According to r2SCAN+U, Na2BaFeV2O8 (C2/m, #12) has a mean Bader charge (Na) of 0.90 e, a mean Bader charge (Ba) of 1.64 e, a mean Bader charge (Fe) of 1.57 e, a mean Bader charge (V) of 2.24 e and a mean Bader charge (O) of -1.19 e. According to r2SCAN meta-GGA, SrPdPtIn5 (Imm2, #44) has a mean Bader charge (Sr) of 1.44 e, a mean Bader charge (Pd) of -1.01 e, a mean Bader charge (Pt) of -1.43 e and a mean Bader charge (In) of 0.20 e. At the r2SCAN meta-GGA level, Y5CSe4 (I4/mmm) shows a mean Bader charge (Y) of 1.73 e, a mean Bader charge (C) of -2.32 e and a mean Bader charge (Se) of -1.58 e. At the r2SCAN meta-GGA level, Ag12Ga6Sn (R-3) shows a mean Bader charge (Ag) of -0.11 e, a mean Bader charge (Ga) of 0.18 e and a mean Bader charge (Sn) of 0.26 e. According to r2SCAN meta-GGA, Rh2Ge (Fm-3m) has a mean Bader charge (Rh) of -0.27 e and a mean Bader charge (Ge) of 0.54 e. According to r2SCAN meta-GGA, Ta4GaGeC2 (P-6m2, #187) has a mean Bader charge (Ta) of 1.43 e, a mean Bader charge (Ga) of -0.73 e, a mean Bader charge (Ge) of -0.97 e and a mean Bader charge (C) of -2.01 e. At the r2SCAN meta-GGA level, RhCu3 (Cmmm) shows a mean Bader charge (Rh) of -0.34 e and a mean Bader charge (Cu) of 0.11 e. At the r2SCAN meta-GGA level, SrScIn2 (P4/mmm) shows a mean Bader charge (Sr) of 1.25 e, a mean Bader charge (Sc) of 1.37 e and a mean Bader charge (In) of -1.31 e. According to r2SCAN meta-GGA, CaAg2ZnF8 (P-1, #2) has a mean Bader charge (Ag) of 1.28 e, a mean Bader charge (Ca) of 1.70 e, a mean Bader charge (Zn) of 1.55 e and a mean Bader charge (F) of -0.72 e. According to r2SCAN meta-GGA, CaFeIn5 (P4/mmm, #123) has a mean Bader charge (Ca) of 1.28 e, a mean Bader charge (Fe) of -0.09 e and a mean Bader charge (In) of -0.24 e. According to r2SCAN meta-GGA, Sc4RuCu3 (P4/mmm, #123) has a mean Bader charge (Sc) of 1.49 e, a mean Bader charge (Ru) of -1.76 e and a mean Bader charge (Cu) of -1.40 e. According to r2SCAN meta-GGA, Pt8B2P (C2/m, #12) has a mean Bader charge (Pt) of -0.18 e, a mean Bader charge (B) of 0.50 e and a mean Bader charge (P) of 0.44 e.